compound	space group	system	method	energy relative to the unstrained cell [meV/atom]	mean in-plane stress, positive in tension [GPa]
monoclinic Cu4Ag	C2/m	biaxial ε∥ = +2%, (100) plane	MACE-MPA-0 (machine-learned potential)	2.110	1.021